First-principles data

Q: What does PBE give for the HfPtGe2 (100) surface (space group Pmn2_1, No. 31) (5.7 Å thick) (remark: doubtful: it includes the strain energy of another functional's geometry)?
A: The surface energy is 1.23 J/m².

Task: estimate the PET-OMat-S (machine-learned potential) result for the (010) surface of Sn2Si3CGe4 (space group Cm) (5.8 Å film).
Answer: surface energy 0.64 J/m²

Task: estimate the PBEsol result for the ThRu2Ge2 (100) surface (space group I4/mmm, No. 139) (6.4 Å thick).
Answer: surface energy 2.11 J/m²

Task: estimate the PBE result for the CuPt-type InGaP2 (11-20) surface (4.0 Å thick) (remark: doubtful: it includes the strain energy of another functional's geometry).
Answer: surface energy 0.49 J/m²